lithium zinc thiophosphate (LiZnPS4) (I-4, No. 82), (100) facet / r²SCAN+rVV10 / valence band maximum below the vacuum level: 6.51 eV
Al4SnO7 (Pmn21, No. 31), (210) facet / DFT (r2SCAN) / valence band maximum below the vacuum level: 6.74 eV
wurtzite gallium mononitride, (10-10) facet / DFT (r2SCAN) / valence band maximum below the vacuum level: 5.86 eV; vs experimental value: GaN (P63mc): ionisation energy = 7.5 eV (p-type; sum of electron affinity and band gap)
Tl2Te3 (C2/c), (10-1) surface / r²SCAN+rVV10 / valence band maximum below the vacuum level: 4.82 eV
PrIO5 (C2/c, No. 15), (11-2) facet / DFT (r2SCAN) (remark: 4f levels left out) / valence band maximum below the vacuum level: 6.89 eV
osmium diselenide (OsSe2) (Pnnm, No. 58), (101) facet / DFT (r2SCAN) / valence band maximum below the vacuum level: 4.80 eV
InRe4C14O14I3 (C2/c), (001) surface / r²SCAN+rVV10 / valence band maximum below the vacuum level: 6.13 eV
Ca3Zr2O7 (Cmc21, No. 36), (100) facet / DFT (r2SCAN) / valence band maximum below the vacuum level: 4.93 eV
Ti2SnO5 (Pmmn), (001) surface / DFT (r2SCAN) / valence band maximum below the vacuum level: 4.52 eV
CaPbTe2 (I41/amd, No. 141), (100) facet / r²SCAN+rVV10 / valence band maximum below the vacuum level: 4.79 eV
BaBiBS4 (C2/m, No. 12), (100) facet / r²SCAN+rVV10 / valence band maximum below the vacuum level: 5.55 eV
BaGaAlS4 (P4/nbm, No. 125), (100) facet / DFT (r2SCAN) / valence band maximum below the vacuum level: 6.48 eV